crystal	space group	system	functional	remark	result
bixbyite Y2O3	-	nickel hopping between interstitial positions, doubly positive, unpaired electrons: 2	r2SCAN	this method missed its lab check	migration barrier (in all three dimensions) 1.17 eV
CdMoTeO6	P-421m	N on O's site, site 4e at 0.28 0.78 0.79	r2SCAN+rVV10 with HSE06 band edges	further charges may be stable	unpaired electrons (charge +3) 2; unpaired electrons (charge 0) 1; unpaired electrons (charge -1) 0.00
Cu2AlBS4	I-4	H_i defect, in the growth that favours it most	r2SCAN with HSE06 band edges	-	formation energy with Fermi level in mid gap 1.78 eV
SrSeO3	P21/m	(010) surface, ending in O over SrSeO	r2SCAN	-	outer atoms move out from slab middle (O) -0.23 Å